At the HSE06+D3 level, C2N2Te2 (P212121) (pressurized to 2 GPa) shows a cell parameter a of 5.014 Å, a b of 6.318 Å, a lattice constant c of 16.34 Å, a crystal density of 3.941 g/cc, a mean nearest-neighbor separation of 1.458 Å and a minimum first-shell distance around C of 1.159 Å. According to HSE06, GaAlAs2 (Pmc21) has a cell parameter a of 4.007 Å, a b of 6.935 Å, a lattice constant c of 6.586 Å, a crystal density of 4.474 g/cc and a mean nearest-neighbor separation of 2.454 Å. According to r2SCAN, Ga6AuAgTi8 (I4/mmm) has a cell parameter a of 3.982 Å, a lattice constant c of 31.79 Å, a crystal density of 7.289 g/cc and a mean nearest-neighbor separation of 2.783 Å. According to HSE06+D3, Ga8TeSe4S3 (P3m1) (pressurized to 4 GPa) has a cell parameter a of 3.661 Å, a lattice constant c of 30.34 Å, a crystal density of 5.175 g/cc, a mean nearest-neighbor separation of 2.394 Å, a minimum first-shell distance around S of 2.341 Å and a maximum first-shell bond length around sulfur of 2.342 Å.